We ran DD-RSH-CAM on Si_N in orthorhombic MgSiN2 (site 4a at 0.11 0.16 0.42) (remark: further charges may be stable) and found that its (0/-1) thermodynamic transition level above the valence band edge is 3.49 eV and its (0/-1) thermodynamic transition level below the conduction band edge is 2.96 eV.
We ran DD-RSH-CAM on V_O in GaNdBaO4 [P2_12_12_1] (site 4a at 0.24 0.45 0.3) (remark: further charges may be stable; 4f levels left out) and found that its (+2/0) thermodynamic transition level above the valence band edge is 4.37 eV and its (+2/0) thermodynamic transition level below the conduction band edge is 2.38 eV.
When Mg_Cu in Cu2O [Pn-3m] is calculated with r²SCAN (remark: the host may rearrange around Mg_Cu(-1)), the (0/-1) thermodynamic transition level above the valence band edge is 0.83 eV.
We ran r2SCAN with HSE06 band edges on Ca_i in cubic CaF2 and found that its (+2/+1) thermodynamic transition level above the valence band edge is 8.08 eV, its (+2/+1) thermodynamic transition level below the conduction band edge is 1.37 eV, its (+1/0) thermodynamic transition level above the valence band edge is 8.91 eV and its (+1/0) thermodynamic transition level below the conduction band edge is 0.54 eV.
We ran HSE06 on the V_Ga–Sn_Ga center in wurtzite GaN and found that its (+1/0) thermodynamic transition level above the valence band edge is 0.88 eV, its (+1/0) thermodynamic transition level below the conduction band edge is 2.32 eV, its (0/-1) thermodynamic transition level above the valence band edge is 1.52 eV, its (0/-1) thermodynamic transition level below the conduction band edge is 1.67 eV, its (-1/-2) thermodynamic transition level above the valence band edge is 1.92 eV and its (-1/-2) thermodynamic transition level below the conduction band edge is 1.28 eV.
We ran DD-RSH-CAM on F_S in orthorhombic GeS2 [Fdd2] (site 16b at 0.09 0.27 0.41) and found that its (+1/0) thermodynamic transition level above the valence band edge is 2.34 eV, its (+1/0) thermodynamic transition level below the conduction band edge is 2.04 eV, its (0/-1) thermodynamic transition level above the valence band edge is 2.85 eV and its (0/-1) thermodynamic transition level below the conduction band edge is 1.52 eV.
We ran r2SCAN with HSE06 band edges on C_N in WZnN2 [P6_3/mmc] and found that its (0/-1) thermodynamic transition level above the valence band edge is 0.01 eV and its (0/-1) thermodynamic transition level below the conduction band edge is 0.95 eV.
When Al on Ge's site next to N on O's site in rutile GeO2 [P42/mnm] is calculated with PBE0, the (-1/-2) thermodynamic transition level above the valence band edge is 3.43 eV.
We ran r2SCAN with HSE06 band edges on Cl on O's site in Sr3Sc2O6 [I4/mmm] (site 4e at 0 0 0.3) (remark: further charges may be stable) and found that its (+1/0) thermodynamic transition level above the valence band edge is 3.14 eV and its (+1/0) thermodynamic transition level below the conduction band edge is 0.90 eV.
When S vacancy in In2GeS4 [Pnma] (site 4c at 0.38 0.25 0.47) is calculated with DD-RSH-CAM (remark: further charges may be stable), the (+2/0) thermodynamic transition level above the valence band edge is 1.02 eV and the (+2/0) thermodynamic transition level below the conduction band edge is 0.40 eV.
When Mg_Al in Al2CS [P-4m2] is calculated with HSE06, the (0/-1) thermodynamic transition level above the valence band edge is 0.87 eV and the (0/-1) thermodynamic transition level below the conduction band edge is 0.31 eV.
We ran r2SCAN+rVV10 with HSE06 band edges on Ge_As in wurtzite InAs and found that its (0/-1) thermodynamic transition level above the valence band edge is 0.04 eV and its (0/-1) thermodynamic transition level below the conduction band edge is 0.43 eV. In experiments on InAs (zincblende, F-43m), the defect level above the valence band is 0.014 eV (for Ge, shallow acceptor).
When Ga_i in luzonite-type In0.25Ga0.75As is calculated with r2SCAN+rVV10 with HSE06 band edges (remark: further charges may be stable), the (+2/+1) thermodynamic transition level above the valence band edge is 0.06 eV, the (+2/+1) thermodynamic transition level below the conduction band edge is 0.94 eV, the (+1/0) thermodynamic transition level above the valence band edge is 0.99 eV and the (+1/0) thermodynamic transition level below the conduction band edge is 0.01 eV.
When Ga_Zr in monoclinic ZrO2 is calculated with PBE0, the (0/-1) thermodynamic transition level above the valence band edge is 1.17 eV.
When the Zr_Al–Si_Al center in wurtzite AlN [P6_3mc] is calculated with r²SCAN (remark: the host may rearrange around Si_Al–Zr_Al(-1)), the (0/-1) thermodynamic transition level above the valence band edge is 4.41 eV.
When Li_Cd in ordered Cd0.75Zn0.25Te [P-43m] is calculated with r2SCAN+rVV10 with HSE06 band edges, the (0/-1) thermodynamic transition level above the valence band edge is 0.08 eV and the (0/-1) thermodynamic transition level below the conduction band edge is 1.63 eV.